First-principles data

m-HfO₂, Sn–Zr defect pair (Sn_Hf–Zr_Hf), charge -1, spin 1/2, about C1 symmetry, nucleus: O with 1 Zr at 2.02 Å, 1 Hf at 2.10 Å and 1 Sn at 2.10 Å, 2.1 Å from the atom with the most spin
functional: HSE06
remark: this charge is never the stable one
¹⁷O A_iso: -78.4 MHz
¹⁷O anisotropic HFCC A_aniso (A∥ = A_iso + 2A_aniso): -9.49 MHz
¹⁷O quadrupole coupling constant: -2.73 MHz
asymmetry of the EFG tensor: 0.40
atomic spin population (Voronoi partitioning): 0.066 electrons
Ns↑ − Ns↓ in the atom's PAW sphere: 0.009 electrons

a-Ga₂O₃, O atom (neighbours Ga at 1.87 Å (which has 5 O), Ga at 1.90 Å (4 O), Ga at 1.93 Å (5 O)), defect-free quenched configuration #8, spectral broadening 1 eV, measured ZnO peak used as the energy calibration standard
functional: r2SCAN with a full core hole
remark: not checked against measurements; a learned potential made the glass
O K-edge XANES peak height (absolute cross section, peak 1 of 5): 1.28 Mb
O K-edge absorption cross section at the 2nd of 5 peaks: 0.61 Mb
peak absorption cross section σ_peak at the oxygen K edge (3rd peak out of 5): 0.61 Mb
O K-edge absorption cross section at the 4th of 5 peaks: 0.57 Mb
O K-edge absorption cross section at the 5th of 5 peaks: 0.42 Mb

amorphous Ga-Zn oxide (Ga:Zn = 5:1), O atom (bonded to 3 Ga at 1.83 to 1.96 Å), defect-free, quenched sample 7
functional: r2SCAN with semicore states
remark: such values missed their lab check; a learned potential made the glass
oxygen-17 quadrupolar coupling C_Q: 5.27 MHz

amorphous phase of In-Ga-Zn-O with 4:1:1 cation stoichiometry, In atom (with a share of the trapped electrons; neighbours O at 2.17, 2.20, 2.23 and 2.37 Å; nearest metal In at 2.81 Å; 2.63 Å from the defect) at interstitial H (charge -1; as a hydroxyl; nearest metals In at 2.6 Å, In at 2.6 Å, In at 2.7 Å, Ga at 3.1 Å and In at 3.1 Å)
functional: r2SCAN ΔSCF
remark: not checked against measurements; a learned potential made the glass; metals trap two of the electrons, and in HSE06 such forms are almost never as stable as charge +1; includes a lasting rearrangement of the glass; without the cell's charged background, about 0.2 eV higher per unit of positive charge
EB(In 3d) − ⟨EB(In 3d, defect-free film)⟩: 0.43 eV

SiO₂ in P4₁2₁2, α-cristobalite, uniaxial tension along [110], other stresses relaxed
functional: r2SCAN
tensile Cauchy stress σ at a strain of 1%: 0.58 GPa
tensile Cauchy stress σ at a strain of 2.5%: 1.50 GPa
tensile Cauchy stress σ at a strain of 5%: 3.02 GPa

zinc-blende GaAs in F-43m, O on As's site next to Sn on Ga's site, charge 0, C3v symmetry, local vibrational mode: the only one, 2-fold degenerate
functional: RPBE at r2SCAN's lattice
ω_harm (64-site cell, 1 k-point): 389 1/cm

OH-covered m-ZrO₂(1̄11) with 4.5 nm⁻² bridge-bonded OH, etch step *Zr + *OH + HBr(g) → *Zr-Br + H2O(g) (HBr turning OH into H2O), surface unit cell of 1.33 nm²
functional: r2SCAN+rVV10
r(Zr-Br) in the product, atoms meant to bond: 3.36 angstrom

Ru(0001) (clean surface), O atom (bonded to H and C, and to Ru of the surface; donating an H bond to O) of intact adsorbed 2,2,6,6-tetramethyl-3,5-heptanedione (enol), at a coverage of 0.63/nm²
functional: r2SCAN ΔSCF on r2SCAN+rVV10 geometries
remark: not checked against measurements
core-level O 1s binding-energy shift (relative to O bonded to H and C in gaseous Hthd, after adding the adsorbate-free surface's work function): -1.28 eV
initial-state part of the O 1s shift (relative to O bonded to H and C in gaseous Hthd, after adding the adsorbate-free surface's work function): 1.43 eV
final-state (screening) part of the O 1s shift (relative to O bonded to H and C in gaseous Hthd, after adding the adsorbate-free surface's work function): -2.71 eV

antipolar orthorhombic (Pbca) ZrO2 with Y on 3.12% of the cation sites and H on 1.56% of the anion sites, stress-free, one quasi-random Zr31YO63H cell
functional: HSE06 on r2SCAN+rVV10 geometries
remark: not checked against measurements
energy referenced to the polar Pca21 structure: -5.2 meV per formula unit

a free-standing (101) film of 8 cation layers cut from polar orthorhombic (Pca21) Hf0.5Zr0.5O2, polar axis c, Hf and Zr in alternate planes, with 3 × (O replaced by NH) on each face per 37 Å² cell
functional: r2SCAN+rVV10
remark: not checked against measurements; it may have no barrier to the lower form; only metastable
deviation of the cation interplanar spacing d_1,2 from its bulk value (planes indexed from the surface with positive polarization charge): -16.0 %
deviation of the cation interplanar spacing d_2,3 from its bulk value (planes indexed from the surface with positive polarization charge): 4.0 %
deviation of the cation interplanar spacing d_3,4 from its bulk value (planes indexed from the surface with positive polarization charge): 3.9 %
deviation of the cation interplanar spacing d_4,5 from its bulk value (planes indexed from the surface with positive polarization charge): 0.3 %
deviation of the cation interplanar spacing d_5,6 from its bulk value (planes indexed from the surface with positive polarization charge): 1.5 %
deviation of the cation interplanar spacing d_6,7 from its bulk value (planes indexed from the surface with positive polarization charge): 5.7 %

4H-SiC in P6₃mc, F–Ge defect pair (F_C–Ge_Si), energetically preferred configuration in each charge state
functional: HSE06
remark: not checked against measurements
minimum principal component of the elastic dipole tensor, charge state +1, Fermi level at the valence band maximum (positive for expansion): -1.6 eV
middle eigenvalue of the elastic dipole tensor, charge state +1, EF at the valence band maximum (positive for lattice expansion): 9.4 eV
most positive principal value of the elastic dipole tensor for charge state +1, Fermi level pinned at the VBM (positive for an expansive defect): 20.8 eV

perovskite-phase BaTiO₃ with Mg occupying 1 of the Ti sites and La occupying 2 of the Ba sites in 8 formula units, minimum-energy configuration among those examined, no residual stress, sp. gr. Cm
functional: DD-PBE0 on r2SCAN+rVV10 geometries
remark: not checked against measurements
calculated band gap: 3.74 eV

a-SiO₂/a-InGaZnO₄ stack, W on Ga's site with added H (charge +3; spin moment 1 μB; 6.8 Å into the amorphous InGaZnO4 from the interface; nearest its centre are O at 1.1 Å, H at 1.5 Å and W at 1.5 Å) in a stack
functional: PBEsol on HSE06 geometries
remark: atoms' shifts narrowly missed their lab check; one small model of the interface; includes a wider rearrangement of the stack; an unsure alignment
defect-induced initial-state O 1s core-level shift for one atom 3.9 Å from the defect center: 0.66 eV
defect-induced initial-state O 1s core-level shift for one atom 4.0 Å from the defect center: 0.66 eV
defect-induced initial-state Ga 2p core-level shift for one atom 4.1 Å from the defect center: 0.57 eV
defect-induced initial-state Zn 2p core-level shift for one atom 4.3 Å from the defect center: 0.80 eV
defect-induced initial-state Zn 2p core-level shift for one atom 4.4 Å from the defect center: 0.42 eV

a-InGaZnO₄ (6.9 OH/nm²), reaction OH* + EtSH → SEt* + H2O (surface group's replacement), 1.16 nm² surface cell
functional: r2SCAN+rVV10
remark: one patch of a glass that a learned potential made
zero-point vibrational energy (ZPVE) correction to the barrier from the adsorbed state: -0.07 eV
ZPE correction to the TS energy (relative to separated reactants): -0.02 eV
ΔZPE of adsorption prior to reaction: 0.05 eV

gaseous VEt4, name: tetraethylvanadium
functional: ωB97M-V//ωB97X-D3(BJ)
weight of V-centered 3d orbitals in the vertical-ionization hole orbital: 93 %
hole-orbital RMS radius (vertical ionisation): 1.1 angstrom

TS1 structure for attack of HBr on In(OH)₂(H₂O)-OIn(OH)₂(H₂O) (a molecular model of In₂O₃) leading to In–O cleavage in water, 3 further explicit waters, etchant at 1 mol/L, its parts already together, a path on which the metal first binds the new group; at this point: In-Br forms
functional: B3LYP-D4/C-PCM
imaginary frequency magnitude: 52 1/cm

atomic N adsorbed on hydroxylated α-Al2O3(1-102), with 4.1 terminal OH and 4.1 bridging OH per nm², coverage 0.82 per nm², reacted: NH (with H from the surface, on Al and O)
functional: ωB97M-V//r2SCAN+rVV10
remark: not checked against measurements; other products may be lower
energy of reactive adsorption from the gas phase, negative for exothermic adsorption: -2.35 eV

amorphous phase of In-Ga-Zn-O with 5:1:6 cation stoichiometry, Zn atom (neighbours O at 1.97, 1.99 and 2.05 Å; H at 1.64 Å; nearest metal Zn at 2.83 Å; 1.64 Å from the defect) at interstitial H (charge -1; as H on metal; nearest metals Zn at 1.6 Å, In at 2.0 Å, In at 3.3 Å, In at 3.3 Å and Zn at 3.4 Å)
functional: HSE06 ΔSCF on r2SCAN geometries
remark: not checked against measurements; a learned potential made the glass; usually not the lowest form at this charge; without the cell's charged background, about 0.2 eV higher per unit of positive charge
EB(Zn 2p) − ⟨EB(Zn 2p, defect-free film)⟩: -0.33 eV

bixbyite In₂O₃ in Ia3̄, Tc incorporated on the In sublattice (Tc_In), charge +2, spin 1, on the In site with 6 O at a mean 2.19 Å, about C2 symmetry, nucleus: Tc with 6 O at 1.90 to 2.13 Å, part of the defect and with the most spin
functional: r2SCAN on HSE06 geometries
atomic spin population (Voronoi partitioning): 1.520 electrons

monoclinic HfO₂(001) slab supported on non-crystalline SiO₂, O atom (bonded to 4 Hf at 2.11 to 2.32 Å; 2.5 Å from the defect's centre; 2.5 Å into the monoclinic HfO2 from the interface) at an O vacancy (charge 0; 3.5 Å into the monoclinic HfO2 from the interface) in a stack
functional: HSE06
remark: one small model of the interface
net charge on O from ground-state IAO population analysis: -0.80 e

Ru(acac)3 adsorbed on Al-terminated RuAl(100) precovered with 2.5 CH3 per nm², 1.61 nm² cell, acac: acetylacetonate
functional: optB88-vdW//rev-vdW-DF2
remark: the same calculation in rev-vdW-DF2 missed its lab check on clean surfaces
adsorption energy (negative values indicate binding): -4.11 eV
ΔE_ads relative to the clean surface (positive = weaker adsorption): -0.25 eV

Si4O5N2 on Si(001), Si atom (bonded to 3 Si at 2.37 to 2.45 Å; 3.2 Å from the defect's centre; 0.8 Å into the Si from the interface) at an O vacancy with added F (charge -1; 2.1 Å into the amorphous Si4O5N2 from the interface) in a stack
functional: HSE06 ΔSCF
remark: atoms' shifts narrowly missed their lab check; one small model of the interface; the frozen core made Si's shifts 12% too large in test molecules
ΔBE(Si 2p) vs. the interior mean of defect-free Si: -1.32 eV

transition state of the gas-phase ligand exchange Rh(C2H4)2(acac) + SiH3N(CH3)2 → Rh(N(CH3)2)(C2H4)2 + SiH3OC(CH3)(CHC(CH3)(O)), singlet path, step 1 of 2; acac: acetylacetonate
functional: ωB97X-D3(BJ)
d(Rh–O) for the bond broken by the reaction: 2.31 angstrom
Rh–O Mayer BO (bond cleaved in the reaction): 0.35
d(Si–N) for the bond broken by the reaction: 1.97 angstrom
Si–N Mayer BO (bond cleaved in the reaction): 0.65
r(Rh–N) for the bond made in the reaction: 2.10 angstrom
Rh-N MBO (bond formed on reaction): 0.38

Ge(100)-(2×1), with one OH and one H on each dimer, and every OH on the same side of the row, Ru atom (in HO4Ru; bonded to 4 O) of reacted RuO4 (turned into HO4Ru (with H from the slab, on Ge)), coverage 0.78 per nm²
functional: PBEsol ΔSCF on r2SCAN+rVV10 geometries
remark: its lab check passed, but had no case like this; its calibration, in a metal, may not carry over; other products may be lower; less sure, as electrons probably drifted into a level that the hole pulls down; less sure for a transition metal in a compound
Ru 3d5/2 BE (vs. E_vac of the adsorbate-free surface, one-point calibration to experiment): 286.82 eV

O vacancy with 2 H atoms added near the interface between amorphous Al₂O₃ and β-Ga₂O₃(2̄01), 3.3 Å from interface 1 on the β-Ga₂O₃ side
functional: r2SCAN
remark: one site in one model; not checked against measurements
EB (positive = exothermic binding) from 2 atomic H, same charge +1 on both sides of the reaction: 3.84 eV
EB (positive = exothermic binding) from 2 atomic H, same charge 0 on both sides of the reaction: 4.07 eV

interstitial O near the Al₂O₃/GaAs(001) interface, the GaAs being Ga-terminated, 0.5 Å into the GaAs from interface 2, the lower cation-terminated (001) face of GaAs against Al2O3, bonded to 1 As + 1 Ga at charge 0, bonded to 1 Al + 2 Ga at charge -2, Fermi level at the VBM of GaAs, against O2 molecules
functional: HISS
remark: one site in one model; its depth differs with its charge; not checked against measurements
E_form(q = -1): 0.58 eV
E_form(q = -2): 1.20 eV

SiH₃CH₃* dissociation to SiH₂CH₃* + H* on the (111) face of Si-terminated CoSi₂ carrying 1.8 PF₃ per nm², 1.12 nm² surface supercell
functional: r2SCAN+rVV10//rev-vdW-DF2
remark: the same calculation in rev-vdW-DF2 missed its lab check on clean surfaces' barriers
forward barrier Ea,fwd, referenced to the adsorbed reactant: 0.33 eV
transition-state energy relative to the separately adsorbed products: 1.58 eV
TS energy shift, covered minus clean surface, gas-referenced: 0.05 eV

ScAl in Pm-3m, V migration by the vacancy mechanism, on Al's site, paired with a vacancy of Al, rich limits set by the pure elements or spontaneous vacancies, ignoring other compounds
functional: RPBE on r2SCAN geometries
remark: the same calculation in r2SCAN missed its lab check; the whole cell distorts, so it may depend on the cell's size; an upper bound; diffusion in real samples may be far faster
Q with thermal equilibrium vacancies (Sc-rich limit): 2.98 eV
Q with thermal equilibrium vacancies (Al-rich limit): 3.84 eV

dissociation of adsorbed H₂ into 2 adsorbed H atoms on Mo(110) at an I precoverage of 6.2 nm⁻², 1.12 nm² surface supercell
functional: optB88-vdW//rev-vdW-DF2
remark: the same calculation in rev-vdW-DF2 missed its lab check on clean surfaces' barriers
forward barrier Ea,fwd, referenced to the adsorbed reactant: 0.09 eV
transition-state energy relative to the separately adsorbed products: 1.07 eV
apparent activation barrier, referenced to the gas-phase reactant: -0.03 eV
TS energy shift, covered minus clean surface, gas-referenced: 0.23 eV

Si(100)-(2×1), with one Br on each dimer atom, one impact of a neutral 25 eV Br atom, incident along the normal, on a line that passes 0.93 Å from Br 2.1 Å above the top and 0.70 Å from Si at the top, slab at 0 K
functional: r2SCAN molecular dynamics
remark: one trajectory, not a mean
maximum depth d_max of Br below the topmost host atom (negative above it): -0.45 angstrom
shortest distance reached between the projectile and any bromine atom: 1.70 angstrom
shortest distance reached between the projectile and any silicon atom: 2.02 angstrom
energy of the most energetic Si recoil in the target: 2.06 eV
energy of the most energetic Br recoil in the target: 13.55 eV

the reaction CH3OH* → CH2OH* + H* on Ir(111) precovered with 2.5 Me-amd per nm², 1.61 nm² cell, Me-amd: N,N'-dimethylacetamidinate
functional: harmonic transition-state theory on rev-vdW-DF2
remark: this method missed its lab check on clean surfaces' barriers
log10(kf/s⁻¹) at 200 °C: 4.6
log10(kf/s⁻¹) at 300 °C: 5.9
log10(kf/s⁻¹) at 400 °C: 6.8
lg(k_rev/s⁻¹) at 300 °C, site-normalised, unit coverages: 6.6
base-10 logarithm of the reaction probability per incident gas molecule at 300 °C, if not blocked by the layer: -3.9

gas-phase dissociation Mg(EtCp)(NH2)⁺ → Mg(NH2)⁺ + EtCp
functional: ωB97M-V//ωB97X-D3(BJ)
remark: not checked against measurements
fragmentation energy at 0 K: 2.52 eV